Computed values

When ScZn2Si (P4/mmm) is calculated with r²SCAN, the rigidity modulus is 72.2 GPa, the E-modulus is 173 GPa, the lateral contraction ratio ν is 0.20, the calculated density is 5.40 g/cm3, the K is 96.0 GPa and the universal anisotropy index A^U is 0.06.

We ran r2SCAN+rVV10 on GaMgLa3Se7 (No. 173) and found that its rigidity modulus is 25.9 GPa, its E-modulus is 66.7 GPa, its lateral contraction ratio ν is 0.29, its calculated density is 5.71 g/cm3, its K is 51.8 GPa and its universal anisotropy index A^U is 1.0.